DFT results

compound; functional; closest Ir(ads)–Al(surf) contact [angstrom]; minimum Ir(ads)-Ir(surf) bond distance [angstrom]; closest C(ads)–Ir(surf) contact [angstrom]; maximum C-C bond length within the adsorbate [angstrom]; longest Ir-C bond length in the adsorbate [angstrom]
Ir(CH2CHCH2)2(CH2CHCH) adsorbed on Al/Ir-terminated IrAl(110); rev-vdW-DF2; 2.52; 2.79; 2.05; 1.50; 2.29